| Compound | Case | Method | Remark | Bader charge of the attacked Hf [e] | Bader charge of the leaving O [e] | Bader charge of the molecule's N [e] | Bader charge of the transferred H [e] |
|---|---|---|---|---|---|---|---|
| amorphous HfSiO4 | reaction Hf-O + NH3 → Hf-NH2 + H-O of one molecule with one Hf-O bond, at one 1.93 Å bond picked for a low transition state, with the attacked Hf bonded to 6 O, and the leaving O to 2 Hf at an angle of 144° to the bond, at the transition state | r²SCAN+rVV10 | a learned potential made the glass; other bonds change too; the attacked bond doesn't fully break | 2.60 | -1.28 | -1.43 | 0.58 |